Simulation summary

| crystal | space group | system | functional | remark | result |
|---|---|---|---|---|---|
| carbon (C) | - | substitutional P in a sheet, substituted fraction x = 1/32 | DFT-HSE06 | doubtful | theoretical largest Eg near the Fermi energy 0.780 eV |
| ordered Si0.5Ge0.5(100) slab | I-4m2 | slab thickness 3.9 Å, H-passivated | DFT-PBEsol | - | valence band maximum below the vacuum level 4.94 eV |
| CuZrSi2 | P4/nmm | In atom occupying a Si lattice site (8-fold site), substituted fraction x = 1/16 | DFT-PBEsol | - | ΔE_sub 1.18 eV |
| zinc tungstate (ZnWO4) | P2/c | (001) slab, 5.0 Å thick film | DFT-PBE | - | average nearest-neighbor distance 1.817 Å; geometric slab thickness excluding atomic radii 4.269 Å; minimum distance between any two atoms 1.797 Å |